LDA predicts that Co5Pd2 intermetallic [Immm, #71] (FM ordering) has a total magnetic moment per atom of 1.26 Bohr magnetons per atom.

WC predicts that the platinum gold arsenide PtAuAs2 [P-3m1, #164] has a mean density of states in a window of roughly ±0.2 eV centred on E_F of 0.460 states/eV per atom and an average band velocity magnitude at E_F of 5.904 10⁵ m/s.

r²SCAN predicts that the rubidium lithium platinum fluoride RbLiPtF6 [P-31c, #163] (remark: doubtful) has an electron band mass of 6.88 m0.

optB88-vdW predicts that W2Pt3 intermetallic [I4/mmm, #139] (lattice fixed to that of V2Pt3) has a mean density of states in a window of roughly ±0.2 eV centred on E_F of 0.823 states/eV per atom.

HSE06+D3(BJ) gives Hf2NbS3Te3 [P3m1] (-1% biaxial strain in the (0001) plane) a mean density of states in a window of roughly ±0.2 eV centred on E_F of 0.359 states/eV per atom.

PBEsol predicts that Ir2CoAl3 intermetallic [P4/mmm, #123] has a theoretical electronic band gap of 0.00 eV.

PBEsol+DMFT gives Sc2FeGa4Ge2 [I4/mmm] a maximum PM-phase persistent d-shell moment of 0.242 μB, a largest equal-time local magnetic moment of any d shell of 1.680 μB and a mass enhancement m*/m of 1.145.

PBEsol+DMFT predicts that VSn3S4Te4 [C2] has a maximum PM-phase persistent d-shell moment of 1.061 μB, a largest equal-time local magnetic moment of any d shell of 2.034 μB and a mass enhancement m*/m of 1.710.

r²SCAN predicts that TiSSe [I212121] (+1% uniaxial strain along [010]) has an electron band mass of 1.23 m0.

MACE-MPA-0 (machine-learned potential) predicts that Hf5C4O [Immm] has a formation enthalpy of -1.40 eV atom⁻¹.

r²SCAN predicts that the barium lutetium selenide Ba3Lu2Se6 [I4/mmm, #139] has a formation enthalpy of -2.20 eV atom⁻¹.

AM05 gives Cu2In intermetallic [C2/m, #12] a formation enthalpy of 0.07 eV atom⁻¹. Measurements on Cu2In (η, P63/mmc) find a formation enthalpy of -24 kJ/mol, or -0.0829 eV/atom.